First-principles data

GeBiSbTe4 (space group R3m), sheet, 1L; TPSS (remark: doubtful: it includes the strain energy of another functional's geometry); formation energy: -0.2 eV per atom
SrCa3Mg8 (space group P3m1); GGA-PBE; formation energy: -0.1 eV per atom
Hf2TaC3 (space group Immm); GGA-PBE; formation energy: -0.9 eV per atom
W4Ta3Mo (space group Pm); GGA-PBE; formation energy: 0.1 eV per atom
Si8Ge7C (space group F-43m); MACE-MPA-0 (machine-learned potential); formation energy: 0.1 eV per atom
CoCuFe4O8 (space group F-43m); GGA-PBEsol; formation energy: -1.2 eV per atom
GaB3Sb4 (space group P-43m); MS2; formation energy: 0.3 eV per atom
Ge4Te3Se, sheet; GGA-PBE; formation energy: -0.1 eV per atom
ScCl3, sheet; GGA-PBEsol (remark: doubtful: it includes the strain energy of another functional's geometry); formation energy: -2.2 eV per atom
B2NP (space group R3m); DFT-LDA; formation energy: -0.5 eV per atom
Zn4ZrP2As2 (space group P4/mmm); GGA-PBE (remark: doubtful: it includes the strain energy of another functional's geometry); formation energy: -0.2 eV per atom
Mg2Cd2SeS3 (space group Cm); GGA-PBEsol; formation energy: -1.0 eV per atom
SnCSi10 (space group C222); DFT-LDA (remark: doubtful: it includes the strain energy of another functional's geometry); formation energy: 0.1 eV per atom
AlBPN (space group I212121); PET-OMat-S (machine-learned potential); formation energy: -0.4 eV per atom
InGaSbAs (space group R3m); MACE-MPA-0 (machine-learned potential); formation energy: -0.1 eV per atom
Sc3Sb2AsSe3Te6, sheet; rSCAN (remark: doubtful: it includes the strain energy of another functional's geometry); formation energy: -0.8 eV per atom
TaAsP (space group C2/m); GGA-PBEsol (remark: doubtful: it includes the strain energy of another functional's geometry); formation energy: -0.6 eV per atom
PtAuSnGe7 (space group P1); GGA-PBE (remark: doubtful: it includes the strain energy of another functional's geometry); formation energy: 0.0 eV per atom
Cd4ZnHgTe6 (space group Pm); rSCAN (remark: doubtful: it includes the strain energy of another functional's geometry); formation energy: -0.5 eV per atom
HfTa4C5 (space group C2/m); PET-OMAD-S (machine-learned potential); formation energy: -0.8 eV per atom
SnS (space group Pnma); DFT-LDA (remark: doubtful: it includes the strain energy of another functional's geometry); formation energy: -0.6 eV per atom [lab value: formation enthalpy = -24 kcal/mol (298 K)]
MgZn5O6 (space group P-3m1); vdW-DF; formation energy: -1.8 eV per atom
MgSc2Se4 spinel; GGA-PBEsol; formation energy: -1.6 eV per atom
Cs2LiGaH5F (space group Cm); GGA-PBEsol; formation energy: -0.7 eV per atom